Computed values

gas-phase reaction V(NtBu)F3 → V(NtBu)F2 + F by ωB97M(2)//PBE0-D3(BJ) → reaction enthalpy for bond cleavage at 298 K 516.2 kJ/mol
gas-phase reaction Sb(NMe2)3 → Sb(NMe2)2 + NMe2 by ωB97M-V//PBE0-D3(BJ) (remark: not checked against measurements) → reaction enthalpy for bond cleavage at 298 K 230.6 kJ/mol, reaction free energy at 298 K and 1 bar 169 kJ/mol, reaction free energy at 500 K and 1 bar 128 kJ/mol, reaction free energy at 700 K and 1 bar 88 kJ/mol
gas-phase reaction Ti(C5Me5)F3 → Ti(C5Me5)F2 + F by ωB97M(2)//PBE0-D3(BJ) → reaction enthalpy for bond cleavage at 298 K 540.9 kJ/mol
gas-phase reaction GeH3Cl → GeH3 + Cl by CCSD(T)//PBE0-D3(BJ) → reaction enthalpy for bond cleavage at 298 K 395.7 kJ/mol
gas-phase reaction SnF2Cl2 → SnF2Cl + Cl by PBE0-D3(BJ) → reaction enthalpy for bond cleavage at 298 K 343.8 kJ/mol, reaction entropy at 298 K and 1 bar 142 J/(mol K)
gas-phase reaction ZrBr(NMe2)3 → Zr(NMe2)3 + Br by CCSD(T)//PBE0-D3(BJ) (remark: not checked against measurements) → reaction enthalpy for bond cleavage at 298 K 465.0 kJ/mol
gas-phase reaction ZrCl4(AsH3) → ZrCl4 + AsH3 by ωB97M-V//PBE0-D3(BJ) (remark: not checked against measurements) → reaction enthalpy for bond cleavage at 298 K 28.5 kJ/mol, reaction free energy at 298 K and 1 bar -11 kJ/mol, reaction free energy at 500 K and 1 bar -39 kJ/mol, reaction free energy at 700 K and 1 bar -67 kJ/mol
gas-phase reaction SiF2Cl2 → SiFCl2 + F by r2SCAN-D4//PBE0-D3(BJ) → reaction enthalpy for bond cleavage at 298 K 639.2 kJ/mol
gas-phase reaction Fe(guan)2 → Fe(guan) + guan, guan: N,N'-diisopropyl-2-dimethylamidoguanidinato by ωB97M-V//PBE0-D3(BJ) (remark: not checked against measurements; a ground state's spin is unsure) → reaction enthalpy for bond cleavage at 298 K 428.8 kJ/mol, reaction free energy at 298 K and 1 bar 363 kJ/mol, reaction free energy at 500 K and 1 bar 316 kJ/mol, reaction free energy at 700 K and 1 bar 269 kJ/mol
the gas-phase reaction NbF4(NHtBu) → NbF4 + NHtBu by ωB97M-V//PBE0-D3(BJ) in PySCF (remark: not checked against measurements) → reaction enthalpy for bond cleavage at 298 K 319.5 kJ/mol
gas-phase reaction WF5(NCO) → WF5 + NCO by r2SCAN-D4//PBE0-D3(BJ) (remark: not checked against measurements) → reaction enthalpy for bond cleavage at 298 K 389.3 kJ/mol
gas-phase reaction Ti(nPr)(OMe)3 → Ti(OMe)3 + nPr by PBE0-D3(BJ) → reaction enthalpy for bond cleavage at 298 K 214.8 kJ/mol, reaction entropy at 298 K and 1 bar 219 J/(mol K)